DFT results

Task: estimate the r²SCAN result for orthorhombic Zr₂CSi (Pmmn, orthorhombic).
Answer: formation energy from the elements -0.76 eV atom⁻¹

Task: estimate the r²SCAN result for monoclinic CoSr₂SbO₆ (C2/m, monoclinic).
Answer: maximum local spin moment 3.020 μB

Q: What does PBE+U give for Bi3Fe2NiO9 (C2/m)?
A: The maximum local spin moment is 4.210 μB.

Task: estimate the GGA-PBE result for cubic K₃Ba (Fm3̄m, cubic) (remark: doubtful).
Answer: V/N 70.1 Å³ per atom